First-principles data

When trigonal CaYAu2Ge2 (space group P-3m1) is calculated with PET-OMat-S (machine-learned potential), the Hill-averaged shear modulus G_H is 32.73 GPa, the isotropic Young's modulus in the Voigt–Reuss–Hill (VRH) scheme is 84.48 GPa, the elastic stiffness constant C11 is 155.1 GPa, the elastic stiffness constant C12 is 68.95 GPa, the elastic stiffness constant C13 is 45.65 GPa and the elastic stiffness constant C33 is 60.44 GPa.
When rhombohedral Ta5Mo2 (space group R-3m) is calculated with PET-OMAD-S (machine-learned potential), the Hill-averaged shear modulus G_H is 49.78 GPa, the isotropic Young's modulus in the Voigt–Reuss–Hill (VRH) scheme is 137.7 GPa, the elastic stiffness constant C11 is 255.6 GPa, the elastic stiffness constant C12 is 167.2 GPa, the elastic stiffness constant C13 is 163.3 GPa and the elastic stiffness constant C33 is 269.3 GPa.
When hexagonal WNb2C2Si (space group P63/mmc) is calculated with PET-OMat-S (machine-learned potential), the Hill-averaged shear modulus G_H is 110.0 GPa, the isotropic Young's modulus in the Voigt–Reuss–Hill (VRH) scheme is 284.3 GPa, the elastic stiffness constant C11 is 352.9 GPa, the elastic stiffness constant C12 is 144.2 GPa, the elastic stiffness constant C13 is 187.0 GPa and the elastic stiffness constant C33 is 311.6 GPa.
We ran SevenNet-l3i5 (machine-learned potential) on Nb2W2CN3 (space group Pm) and found that its Hill-averaged shear modulus G_H is 125.1 GPa, its isotropic Young's modulus in the Voigt–Reuss–Hill (VRH) scheme is 332.4 GPa, its ν_H is 0.329, its speed of sound (longitudinal, polycrystalline) is 6.491 km s⁻¹, its transverse sound velocity v_t of the polycrystalline aggregate is 3.278 km s⁻¹ and its elastic Debye temperature θ_D is 494.5 K.